Calculated properties

With r2SCAN meta-GGA, we obtain for Ba(N<sub>3</sub>)Cl (P2<sub>1</sub>/m) (absolute temperature 300 K) a frequency ω at which the normalized cumulative κ<sub>L</sub> reaches 90% of 126 cm⁻¹.
Calculations on melt-quenched amorphous Ti<sub>55</sub>Zr<sub>18</sub>Ir<sub>11</sub>B<sub>16</sub> with r2SCAN meta-GGA (remark: a learned potential made the glass; the density missed its lab check) yield a mean coordination by solid-angle shells of 11.997 and a mean bond length by solid-angle shells of 2.829 Å.
Calculations on Tl<sub>3</sub>La<sub>2</sub>NdTe<sub>6</sub> (C2/m) with HSE06 hybrid DFT (remark: 4f levels left out) yield a calculated E<sub>g</sub> (with SOC) of 1.11 eV and a calculated E<sub>g</sub>^dir (with SOC) of 1.88 eV.
With r²SCAN+rVV10, we obtain for ZnIn<sub>2</sub>Se<sub>3</sub>S (P1) a square root of the per-axis mean-square displacement (MSD) of Zn at 298 K of 0.121 Å, a square root of the per-axis mean-square displacement (MSD) of In at 298 K of 0.115 Å, a square root of the per-axis mean-square displacement (MSD) of Se at 298 K of 0.111 Å and a square root of the per-axis mean-square displacement (MSD) of S at 298 K of 0.113 Å.
Calculations on the 189Os Mössbauer spectrum of Cs2OsO2Cl4 (I4/mmm) with r²SCAN+rVV10 yield an osmium nuclear quadrupole coupling e²Qq of -46.28 mm/s, a V<sub>zz</sub>(Os) of -65.0 ×10²¹ V/m² and a η<sub>Q</sub>(Os) of 0.00.
Calculations on LaRhAu (P21/c) with r2SCAN meta-GGA yield a V<sub>zz</sub>(Au) of 24.3 ×10²¹ V/m², a η<sub>Q</sub>(Au) of 0.69, an absolute value of eQV_zz/h at the gold nucleus of 322 MHz and an Au NQR frequency ν<sub>NQR</sub> (highest line) of 173 MHz.
Calculations on BaPtZnGe<sub>2</sub> (I-4m2) with r2SCAN meta-GGA yield a V<sub>zz</sub>(Pt) of 0.97 ×10²¹ V/m² and a η<sub>Q</sub>(Pt) of 0.00.
Calculations on Ba<sub>8</sub>Pd<sub>5</sub>Au (I-4) with r2SCAN meta-GGA yield a V<sub>zz</sub>(Au) of -12.5 ×10²¹ V/m², a η<sub>Q</sub>(Au) of 0.00, an absolute value of eQV_zz/h at the gold nucleus of 165 MHz and an Au NQR frequency ν<sub>NQR</sub> (highest line) of 82.4 MHz.
Calculations on PbI2 on PtO2 with HSE06 with a spin-orbit shift yield a calculated energy gap of PtO<sub>2</sub> of 3.463 eV and a calculated energy gap of PbI<sub>2</sub> of 2.450 eV.
Calculations on Ba<sub>2</sub>CoIr<sub>3</sub>O<sub>12</sub> (C2/m) with r²SCAN+U yield an A<sub>U</sub> of 0.21.
With r2SCAN meta-GGA, we obtain for Pd<sub>3</sub>Au<sub>3</sub>Zn<sub>2</sub> (P-62m) a V<sub>zz</sub>(Au) of -6.82 ×10²¹ V/m² and a η<sub>Q</sub>(Au) of 0.06.
With r2SCAN meta-GGA, we obtain for Ca2Pd5Au2In (P4/mbm) a V<sub>zz</sub>(Au) of -30.8 ×10²¹ V/m² and a η<sub>Q</sub>(Au) of 0.46.
With r2SCAN meta-GGA, we obtain for La2AgSi2 (C2/m) a mean atomic volume of 24.6 Å3/atom.
With r²SCAN+rVV10 and r²SCAN, we obtain for CdZnSe<sub>2</sub> (I-42d) a polaron-renormalized hole effective mass of 0.80 m₀.
With r2SCAN meta-GGA, we obtain for ZnAu2F8 (P21/c) a V<sub>zz</sub>(Au) of -26.1 ×10²¹ V/m² and a η<sub>Q</sub>(Au) of 0.09.
With r²SCAN + SOC, we obtain for VPdPtAu (P4mm) a magnetic anisotropy constant K of 0.66 MJ/m³ and an E<sub>MCA</sub> of 0.25 meV per magnetic atom.